Computed values

| Compound | Symmetry | Functional | Remark | Heat of formation [eV per atom] | measured |
|---|---|---|---|---|---|
| TaNb3S8 | P2/m | PBE | doubtful: it includes the strain energy of another functional's geometry | -1.05 | - |
| Y2Fe15Al2 | R-3m | PBE | - | -0.10 | - |
| SrAl2TiO6 (strontium aluminum titanium oxide) | P4/mmm, #123 | r2SCAN | - | -2.94 | - |
| KCuH2O2 | Pm | PBE+D3(BJ) | doubtful: it includes the strain energy of another functional's geometry | -0.92 | - |
| Zr3S2Se4 | C2/m, #12 | PBE+D3(BJ) | - | -1.45 | - |
| CuInSn | Amm2 | PBE | doubtful: it includes the strain energy of another functional's geometry | 0.10 | - |
| BaSrF2Cl2 | R-3m, #166 | vdW-DF-C09 | - | -3.43 | - |
| Zn3P2 | Ia-3 | RPBE | doubtful: it includes the strain energy of another functional's geometry | -0.21 | Zn3P2 (P42/nmc): formation enthalpy = -38 kcal/mol (298 K) |
| TiHfCN | R3m, #160 | MS2 | doubtful: it includes the strain energy of another functional's geometry | -1.42 | - |
| ScPb2BiO6 (scandium lead bismuth oxide) | P4/mmm, #123 | RPBE | - | -1.38 | - |
| W4GeSi7 | Pm | PBE | - | -0.27 | - |
| ordered Si0.25Ge0.75 | P-4m2, #115 | r2SCAN+D3(BJ) | doubtful: it includes the strain energy of another functional's geometry | 0.01 | - |
| P2Se3 | R-3m, #166 | PET-OMat-S+D3(BJ) (machine-learned potential) | - | 0.03 | - |
| TaRu6N7 (tantalum ruthenium nitride) | R-3, #148 | r2SCAN | doubtful: it includes the strain energy of another functional's geometry | 0.33 | - |
| V3Nb2C5 (vanadium niobium carbide) | I4/mmm, #139 | PET-MAD-S 1.6 (machine-learned potential) | - | -0.57 | - |
| TiBiRu2O6 (titanium bismuth ruthenium oxide) | R3, #146 | revPBE | doubtful: it includes the strain energy of another functional's geometry | -1.17 | - |